DFT results

* K3Br2I [P-6m2]: DFT-PBEsol ε(0) 5.6
* Y2ScInN4 [Cm], +2% biaxial strain in the (001) plane: DFT-PBEsol ε(0) 66.9
* Cd₂S₂SeZn [P3m1]: DFT-PBE (remark: doubtful) ε(0) 10.6
* TiSiC2 [P3m1], +2% biaxial strain in the (0001) plane: DFT-r2SCAN ε(0) 17.6